Ni4ZrP2 in P42/mnm, neutral missing Zr atom (V_Zr), calculated in a cell of 28 atoms | AM05 | electronic density of states near the Fermi level (within about 0.4 eV): 0.694 states/eV per atom
Zn3HgBe2S6(100) surface in C2, thickness t = 16.7 Å | r2SCAN | calculated direct gap E_g,dir: 2.534 eV
CsRbBr2F2 in Cmcm | r2SCAN | bulk modulus: 21 GPa
trigonal potassium germanium fluoride | PBEsol | second-order elastic constant C44: 7.49 GPa | Poisson's ratio (Voigt–Reuss–Hill average): 0.313 | polycrystalline longitudinal sound velocity: 3.699 km s⁻¹ | transverse sound velocity v_t of the polycrystalline aggregate: 1.930 km s⁻¹ | θ_D from the mean sound velocity: 265.7 K